Calculated properties

1. Ca2NiPt3 [R-3m]: PBEsol C33 223.2 GPa, C44 50.87 GPa, Poisson's ratio (Hill) 0.304, polycrystalline longitudinal elastic wave velocity v_l 4.418 km s⁻¹, polycrystalline shear wave velocity 2.344 km s⁻¹, Debye temperature from elastic constants 301.2 K
2. NiRu2Y3 [P4/mmm, No. 123]: PBEsol C33 192.1 GPa, C44 38.83 GPa, intraband plasma frequency ω_p (isotropic average) 4.402 eV, in-plane Drude plasma frequency 3.965 eV, unscreened plasma frequency along c 5.168 eV, ρ_0λ averaged over transport directions 16.28 10⁻¹⁶ Ω m²
3. In3Al3P2Sb4 [P3m1]: HSE06 C33 120.4 GPa, C44 25.08 GPa, Poisson's ratio (Hill) 0.273, hardness (Vickers, empirical estimate) 4.571 GPa, polycrystalline longitudinal elastic wave velocity v_l 4.563 km s⁻¹, polycrystalline shear wave velocity 2.549 km s⁻¹
4. PbAg2Se2 [P-3m1]: r2SCAN C33 83.81 GPa, C44 20.62 GPa, Poisson's ratio (Hill) 0.356, polycrystalline longitudinal elastic wave velocity v_l 3.231 km s⁻¹, polycrystalline shear wave velocity 1.528 km s⁻¹, Debye temperature from elastic constants 175.9 K
5. ZrYB4 [P6/mmm, No. 191]: HSE12 C33 426.3 GPa, C44 224.5 GPa, Poisson's ratio (Hill) 0.113, polycrystalline longitudinal elastic wave velocity v_l 9.470 km s⁻¹, polycrystalline shear wave velocity 6.257 km s⁻¹, Debye temperature from elastic constants 917.0 K
6. FeTi2H2 [I4/mmm, No. 139]: PBEsol C33 306.5 GPa, C44 79.20 GPa, Poisson's ratio (Hill) 0.298, polycrystalline longitudinal elastic wave velocity v_l 7.269 km s⁻¹, polycrystalline shear wave velocity 3.901 km s⁻¹, Debye temperature from elastic constants 619.6 K
7. PdCaGeSi2 [I4mm, No. 107]: HSE06 C33 132.9 GPa, C44 43.27 GPa, Poisson's ratio (Hill) 0.350, polycrystalline longitudinal elastic wave velocity v_l 5.198 km s⁻¹, polycrystalline shear wave velocity 2.495 km s⁻¹, Debye temperature from elastic constants 317.1 K
8. Sr2CuO2Cl [R-3m]: PBEsol C33 85.00 GPa, C44 17.40 GPa, Poisson's ratio (Hill) 0.338, polycrystalline longitudinal elastic wave velocity v_l 4.484 km s⁻¹, polycrystalline shear wave velocity 2.217 km s⁻¹, Debye temperature from elastic constants 269.7 K
9. In4P3As [P3m1, No. 156]: PBEsol C33 124.5 GPa, C44 24.83 GPa, Poisson's ratio (Hill) 0.295, hardness (Vickers, empirical estimate) 4.559 GPa, polycrystalline longitudinal elastic wave velocity v_l 4.561 km s⁻¹, polycrystalline shear wave velocity 2.458 km s⁻¹
10. LaTi2AlC [P4/mmm]: PBEsol C33 217.8 GPa, C44 26.49 GPa, Poisson's ratio (Hill) 0.287, polycrystalline longitudinal elastic wave velocity v_l 5.925 km s⁻¹, polycrystalline shear wave velocity 3.237 km s⁻¹, Debye temperature from elastic constants 407.1 K
11. Sr2SSe [R-3m]: PBEsol C33 80.55 GPa, C44 40.45 GPa, Poisson's ratio (Hill) 0.234, polycrystalline longitudinal elastic wave velocity v_l 4.658 km s⁻¹, polycrystalline shear wave velocity 2.745 km s⁻¹, Debye temperature from elastic constants 297.3 K
12. PtNb3Hf2 [R-3m, No. 166]: HSE06 C33 307.3 GPa, C44 72.04 GPa, Poisson's ratio (Hill) 0.319, polycrystalline longitudinal elastic wave velocity v_l 4.736 km s⁻¹, polycrystalline shear wave velocity 2.441 km s⁻¹, Debye temperature from elastic constants 305.2 K
13. AgRbSe [P4/nmm, No. 129]: PBEsol C33 37.98 GPa, C44 10.23 GPa, Poisson's ratio (Hill) 0.294, polycrystalline longitudinal elastic wave velocity v_l 2.803 km s⁻¹, polycrystalline shear wave velocity 1.514 km s⁻¹, Debye temperature from elastic constants 167.5 K
14. Hf3PtS7Te [R3m]: PBEsol C33 92.20 GPa, C44 24.64 GPa, Poisson's ratio (Hill) 0.254, polycrystalline longitudinal elastic wave velocity v_l 3.453 km s⁻¹, polycrystalline shear wave velocity 1.983 km s⁻¹, Debye temperature from elastic constants 233.3 K
15. ZnAgAsO4 [I-4, No. 82]: PBEsol C33 39.15 GPa, C44 19.75 GPa, Poisson's ratio (Hill) 0.353, polycrystalline longitudinal elastic wave velocity v_l 3.591 km s⁻¹, polycrystalline shear wave velocity 1.710 km s⁻¹, Debye temperature from elastic constants 234.7 K
16. CoTa4P [I422, No. 97]: PBEsol C33 430.4 GPa, C44 139.6 GPa, intraband plasma frequency ω_p (isotropic average) 1.671 eV, in-plane Drude plasma frequency 1.687 eV, unscreened plasma frequency along c 1.639 eV, ρ_0λ averaged over transport directions 48.97 10⁻¹⁶ Ω m²